According to PET-MAD-S 1.6 (machine-learned potential), Ba₄Zn₅Bi (C2/m) (remark: doubtful: the cell and its end members may not have kept one structure) has an alloy formation enthalpy from the Immm parent compounds Ba₂Zn₃ and Ba₂Bi₃ of -11.38 meV per atom.